Within DFT (r2SCAN), Ti3V3Si2B (space group P-62m) (remark: the magnetic order is undecided) is found to have a largest atomic moment of 0.76 μB, a magnetisation of 0.00 T, a size of the spin polarisation at Fermi level of 0.00 % and a lead of parallel spins over the best other order of -1 meV per magnetic atom.
Within DFT (r2SCAN), La$_{3}$Ir$_{2}$Zn$_{3}$ (space group Cmcm) is found to have a net magnetic moment of 0.00 μB/atom.
K$_{4}$Hf$_{5}$O$_{12}$ (space group P-3m1) was studied in DFT (r2SCAN), where its net magnetic moment equals 0.00 μB/atom.
Within DFT (r2SCAN), Sc$_{2}$RuZn$_{3}$(01-12) (space group R-3m) is found to have a surface energy of 1.63 J/m2.